Calculated properties

Crystal, Case, Functional, Remark, Result
α-quartz SiO2(0001) with 9.7 geminal silanols per nm², "band of the Si-O stretch of OH bonded to Si (mixed with the motion of the slab's own bonds; the lower in wavenumber of 2 such; one mode per cell), 1.4 nm² cell", PBEsol, "not checked against measurements; less sure, as it couples to atoms that were held", per-cell infrared absorption intensity for light polarized normal to the surface 400 km/mol
amorphous InGaZnO4 (cooled at 270 K/ps), "O atom (bonded to 1 In and 2 Ga at 1.83 to 2.18 Å), defect-free, quenched sample 4", r²SCAN, such values missed their lab check; a learned potential made the glass, ¹⁷O NMR quadrupolar coupling parameter C_Q 4.63 MHz; quadrupole asymmetry parameter η 0.82